Q: What does r2SCAN+rVV10 give for O2 adsorbed on bare Nb(110) (coverage 0.81 per nm², reacted: split into 2 × O (on Nb), 1 O-O bond opened)?
A: The shortest bond from adsorbate O to surface Nb is 2.01 angstrom.